DFT results

GeSb₂Te₄ (#160), fluorine substituting for tellurium, site 3a at 0 0 0.11 by r²SCAN+rVV10 with HSE06 band edges -> (0/-) CTL above the VBM 0.00 eV, (0/-) CTL below the CBM 0.40 eV
LaCo₀.₅Rh₁.₅Ge₂ (#139), random substitutional alloy by DFT (r2SCAN) -> E_form -0.86 eV per atom
CdI2-type SiS2 (P-3m1), (0001) surface, ending in S over Si, from the bulk band edges by r²SCAN+rVV10 -> conduction band minimum below the vacuum level 5.03 eV
ThOSe (#129), small hole polaron by DFT (r2SCAN) (remark: no self-trapped carrier was found) -> trapping energy E_trap 0.00 eV